K2SiH6 in P-3m1, (11-20) surface, 5.3 Å film
functional: r2SCAN+D4
ionisation energy: 3.65 eV

full-Heusler SnPd2Ti(110), 6.8 Å thick layer
functional: r²SCAN
electron work function: 4.44 eV

tantalum molybdenum carbide (Ta6MoC7) in #12, Ta-site Hf (site 1 of 3), 1-in-18 replacement
functional: r²SCAN
a-axis lattice constant: 10.47 Å
lattice parameter b: 3.145 Å
lattice constant c: 9.462 Å
mean dopant–neighbour distance over the 6 closest atoms: 2.257 Å
ΔV_atom/V_atom: 0.501 %

Ta-Ru compound TaRu5 in #189, (10-10)-oriented surface, 4.1 Å thick layer
functional: r²SCAN
electron work function: 4.40 eV

lanthanum selenide (LaSe2) in #12, Se-site As (4-fold site), 1-in-20 replacement
functional: GGA-PBEsol
total spin magnetic moment of the cell: 1 μ_B
maximum site-projected spin moment: 0.213 μ_B

zirconium tin silicide (Zr5Sn3Si) in #193, Si-site As, 1-in-4 replacement
functional: vdW-DF3-opt1
mean density of states in a window of roughly ±0.4 eV centred on E_F: 0.588 states/eV per atom

titanium chloride (TiCl3) in #15, neutral Cl vacancy defect (site 1 of 3), 32 atoms per supercell
functional: HISS
calculated largest gap near E_F: 1.484 eV
calculated highest occupied to lowest unoccupied eigenvalue gap: 1.484 eV
total spin magnetic moment of the cell: 9 μ_B
maximum site-projected spin moment: 1.358 μ_B

Ag2SeO4 in #70, Ag-site Zn, 1-in-8 replacement
functional: optB88-vdW
remark: doubtful: it includes the strain energy of another functional's geometry
energy of substitution: -1.21 eV

Y-Zn-Sn compound YZnSn in #194, Sn-site In, 1-in-12 replacement
functional: r²SCAN
mean density of states in a window of roughly ±0.4 eV centred on E_F: 0.157 states/eV per atom

W2NbS3Te3 in #8, two-dimensional (2D) nanosheet, number of layers: 1
functional: HSE
remark: doubtful: it includes the strain energy of another functional's geometry
formation energy: -0.60 eV/atom

Nb-Co-Rh compound Nb6CoRh in #200
functional: MACE-MPA-0 (machine-learned potential)
cell volume per atom: 16.8 Å³ per atom

rubidium silver indium chloride (RbAgInCl6) in #5
functional: PET-OMat-S (machine-learned potential)
remark: without LO-TO splitting
highest-frequency Γ mode without LO–TO splitting: 272 cm⁻¹